DFT results

According to DFT-r2SCAN, CuCdSb in F-43m has a total solar absorptance of a smooth, flat surface of 43 %, a negative of the ratio of the real to the imaginary part of the permittivity at 300 nm of 0.69, a reflectivity at 300 nm of 57 % and a visible light transmittance of a film 10 nm thick of 9 %.